Calculated properties

DFT-HSE06 gives the Ba_Hf-Ta_Hf associate in monoclinic hafnium oxide in P2_1/c, monoclinic (charge -2, spin 1/2, about C1 symmetry, nucleus: Ta with 7 O at 1.94 to 2.35 Å, part of the defect and with the most spin) (remark: transition-metal guests' couplings missed their lab check; much of the isotropic part may be the PAW potential's error; the PAW potential made test molecules' isotropic parts too large; the orbital term is left out, and may be large; the isotropic part lacks core polarization; in a test radical the isotropic part was over 25% off the all-electron value) a Fermi contact term of the ¹⁸¹Ta hyperfine coupling of -451 MHz.
HSE06-D3(BJ)//r2SCAN+rVV10 with a CCSD(T) cluster correction predicts that the etch step (*O)SiF3 + HCOOH(g) → *OH + SiF3(OCHO)(g) (HCOOH breaking the last Si-O back bond; once the site has reacted with 2 HF) on low-cristobalite SiO2(101) carrying 4.9 single silanol (≡Si–OH) sites per nm² (lateral cell size: 1.63 nm²) (remark: r2SCAN+rVV10 missed its lab check on barriers; a higher saddle may lie on the way; the saddle covers only a later part of the step; the saddle covers only part of the step; the saddle may be that of another motion) has a backward activation energy Ea,b (adsorbed products as reference) of 0.52 eV.